First-principles data

At the DFT-r2SCAN level, TaMnIr2 (Fm-3m, #225) shows a net transport spin polarization along the majority-spin direction of 47 %, a minimum plasma energy ħω_p over all directions of 4.74 eV, an intraband plasma frequency maximised over crystal directions of 4.74 eV, a ρλ figure of merit of 13.3 10⁻¹⁶ Ω m², a product of bulk resistivity and mean free path along the most favourable axis of 13.3 10⁻¹⁶ Ω m² and a resistivity–mean free path product along the least favorable axis of 13.3 10⁻¹⁶ Ω m².